First-principles data

Within PBEsol, LaCuSnS3 (P21/m) (+2% biaxial strain in the (001) plane, other dimensions held) (remark: without LO-TO splitting) is found to have a highest optical phonon frequency at Γ of 278 cm^-1.
Within PBEsol, SrCa4O5 (C2/m) (+1.6% biaxial strain in the (001) plane, other dimensions held) (remark: without LO-TO splitting) is found to have a highest optical phonon frequency at Γ of 456 cm^-1.
Within r2SCAN, CdCs2F6Na (Fm-3m, cubic) (+3.6% (001) biaxial strain, out-of-plane dimension fixed) (remark: without LO-TO splitting) is found to have a highest optical phonon frequency at Γ of 381 cm^-1.
Within HSE06, ScIr2Ga2 (I4/mmm) (remark: without LO-TO splitting) is found to have a highest optical phonon frequency at Γ of 301 cm^-1.
Within r2SCAN+rVV10, S3SeTaTi (P3m1, trigonal) (remark: without LO-TO splitting) is found to have a highest optical phonon frequency at Γ of 385 cm^-1.
Lu2RuAgC (P4/mmm) was studied in SevenNet-0 (machine-learned potential) (remark: without LO-TO splitting), where its highest optical phonon frequency at Γ equals 659 cm^-1.
CaZnGa3 (I-4m2) was studied in HSE06 (remark: without LO-TO splitting), where its highest optical phonon frequency at Γ equals 245 cm^-1.
CdP2Rb4 (R-3m, rhombohedral) was studied in SevenNet-0 (machine-learned potential) (remark: without LO-TO splitting), where its highest optical phonon frequency at Γ equals 330 cm^-1.